| Formula | Space group | System | Method | Remark | Result |
|---|---|---|---|---|---|
| AgCuIn2S4 | I-42m | sheared by +3.38% between the [001] and [110] axes | r²SCAN | - | median optical transition energy 4.536 eV; strain energy 2.370 meV atom⁻¹; shear stress component 0.986 GPa |
| YAlO2S | P4mm | biaxial ε_∥ = -3.6%, (001) plane | LAK | - | median optical transition energy 8.946 eV |
| AuAlSnSe4 | C2 | I-4-type ordering | GW (G₀W₀@HSE06) | - | median optical transition energy 4.962 eV |
| AgGaO2 | Pna21 | - | PBEsol | - | median optical transition energy 3.953 eV |
| double perovskite Sr2AlTaO6 | Fm-3m | -2% axial strain in the [110] direction | TASK | - | median optical transition energy 11.28 eV |
| Rb2NaCoH6 | P-3m1 | sheared by +3.6% between the [0001] and [1-100] axes | rMS-RPBEl | - | median optical transition energy 7.100 eV; strain energy 0.301 meV atom⁻¹; shear stress component 0.160 GPa |
| ordered Cd0.25Mg0.75O | Pmm2 | - | HSE06+BSE | - | median optical transition energy 7.521 eV |
| Ca3WO6 | P21/c | - | PBEsol | - | median optical transition energy 7.588 eV |
| Rb2GeBr3Cl2I | Cm | Cm-type order, 60% pairs of dissimilar atoms | PBE0 | - | median optical transition energy 8.803 eV |
| 4H-SnS2 | P63mc | +2% uniaxial strain along [11-20] | LDA | - | median optical transition energy 5.021 eV |
| NaLiGeTeO6 | R3 | - | r²SCAN | - | median optical transition energy 10.59 eV |
| Hg3CdS2Se2 | Cmm2 | on the lattice of Hg3ZnS2Se2 | B1WC | doubtful: the run may have ended in a false, metastable or unconverged electronic or spin state | median optical transition energy 3.499 eV |